compound  case  method  remark  atoms-in-molecules (AIM) charge on N in the ground state [e]  QTAIM charge of N in the presence of the core hole, including the hole's charge [e]  core-hole-induced increase in the adsorbate's Bader electron count (overestimates CT)
NH2/NH-terminated β-Si3N4(0001) with 6.0 NH2 nm⁻² and 6.0 NH nm⁻²  N atom (in CH5AlN; bonded to 2 H and Al; accepting 3 H bonds from N) of the adsorbed product of the step N-AlMe2* + NH3 → N-AlMe(NH2)* + CH4 (earlier: AlMe3 monomer binds at N-H and loses Me as CH4), θ = 0.67 nm⁻²  r²SCAN on r²SCAN+rVV10 geometries  the product may have lower forms  -1.48  -1.31  0.17